Simulation summary

optPBE-vdW run on FeCo3Ni3 intermetallic [R3m], (11-20) face, film thickness 4.9 Å (remark: doubtful: it includes the strain energy of another functional's geometry) finished: E_surf = 2.4 J m-2
vdW-DF-cx run on indium gallium aluminum antimonide InGaAl4Sb6 [P1], neutral V(Al) (site 4 of 4), 24-atom host supercell, chemical potentials taken from the elemental phases (remark: doubtful: it includes the strain energy of another functional's geometry) finished: formation enthalpy = 2.2 eV
HSE run on titanium aluminum carbide Ti6Al2C [Fm-3m], (111) face, film thickness 18.9 Å finished: net spin moment = 0.4 μB/atom
HSE run on beryllium cadmium sulfide BeCd3S4 [I-42m], (100) face, film thickness 14.0 Å finished: theoretical minimum vertical band gap = 1.663 eV
HSE12s run on Ga2CuIr2MnTi2 [P-4m2], Sn(Ga), substituted fraction x = 1/8 finished: mean density of states in a window of roughly ±0.4 eV centred on E_F = 0.261 states/eV per atom
HSE run on rubidium potassium niobium oxide Rb2KNbO4 [I-42m], Ca(K), substituted fraction x = 1/4 finished: theoretical largest energy gap near the Fermi level = 4.123 eV, theoretical HOMO-LUMO gap = 0.000 eV
r²SCAN run on SrMg2AuGa intermetallic [I4mm], Ca(Mg), substituted fraction x = 1/10 finished: mean density of states in a window of roughly ±0.4 eV centred on E_F = 0.566 states/eV per atom
LDA run on Al3InP2As2(010) surface [Cm], film thickness 6.0 Å finished: ionization potential (IP) = 5.5 eV
HSE06+D3(BJ) run on CrTe2I [C2/m], sheet, 1 layer finished: harmonic average of the effective mass of holes over crystal directions = 0.345 m0, largest single-site spin moment (m_max) = 3.427 μB
HSE run on HfSnGe2O7 [C2] finished: formation enthalpy = -2.1 eV/atom
r²SCAN run on rubidium sodium chromium fluoride Rb2NaCrF6 [Fm-3m], (110) face, film thickness 8.9 Å finished: largest single-site spin moment (m_max) = 2.546 μB
r²SCAN run on MnFeIr4Ga8 intermetallic [C2/m] finished: formation enthalpy = -0.4 eV/atom
r²SCAN run on Zr3Ti3Sn2Pb intermetallic [P-62m] finished: formation enthalpy = -0.4 eV/atom
r²SCAN run on TaMnPt2 [I4/mmm], (100) surface, 7.7 Å film finished: mean density of states in a window of roughly ±0.2 eV centred on E_F = 0.664 states/eV per atom, DOS spin polarization near E_F = 4.19 %, largest single-site spin moment (m_max) = 4.295 μB
GGA-PBEsol run on Ta7Mo intermetallic [C2/m] finished: mean density of states in a window of roughly ±0.4 eV centred on E_F = 1.198 states/eV per atom
LDA run on hafnium zirconium nickel germanide HfZrNi2Ge4 [P4mm], W(Zr), substituted fraction x = 1/4 finished: mean density of states in a window of roughly ±0.4 eV centred on E_F = 0.625 states/eV per atom